{"compound": "Sr2Au3Ag", "space_group": "Cm, monoclinic", "system": "(010) face, 9.4 Å film", "method": "PBEsol", "work function [eV]": 3.47}
{"compound": "URh2Ge2", "space_group": "P4/nmm, tetragonal", "system": "(100) face, 4.1 Å film", "method": "PBEsol", "remark": "not the ground state", "mean nearest-neighbour (NN) spacing [angstrom]": 2.527, "film thickness (nucleus to nucleus) [angstrom]": 3.092, "smallest interatomic separation [angstrom]": 2.490}
{"compound": "NiSiSe", "system": "thin (100)-oriented layer, about 8 Å thick, with Te for the outermost Se", "method": "LDA", "remark": "doubtful", "work function [eV]": 4.76}
{"compound": "epsilon-GaSe", "system": "point defect Ir_Se (site 2 of 2), 25% Ir", "method": "r²SCAN", "remark": "doubtful: the moment doesn't fit the electron count, so bands are partly filled on this k-mesh", "total spin moment ms of the cell [Bohr magnetons]": 0.526, "largest local magnetic moment (spin contribution) [Bohr magnetons]": 0.536}
{"compound": "Ti5Pd3", "space_group": "P4/mmm, tetragonal", "system": "(110) face, 4.1 Å film", "method": "r²SCAN", "mean nearest-neighbour (NN) spacing [angstrom]": 2.610, "film thickness (nucleus to nucleus) [angstrom]": 2.360, "smallest interatomic separation [angstrom]": 2.587}
{"compound": "Y3LuZn4P4O4", "space_group": "Pm", "method": "PBEsol", "volume per atom [Å^3/atom]": 15.9}
{"compound": "Cd2ZnS2Te", "space_group": "Imm2", "system": "(010) surface, 4.2 Å film", "method": "HSE06", "mean nearest-neighbour (NN) spacing [angstrom]": 2.430, "film thickness (nucleus to nucleus) [angstrom]": 5.669, "smallest interatomic separation [angstrom]": 2.333}
{"compound": "Sc3CoIn2", "space_group": "P4/mmm", "system": "neutral Co vacancy, 24-atom cell", "method": "HISS", "near-Fermi-level density of states (DOS, window half-width ≈ 0.4 eV) [states/eV per atom]": 0.306, "DOS spin polarization near EF [%]": 3.06, "largest local magnetic moment (spin contribution) [Bohr magnetons]": 1.808}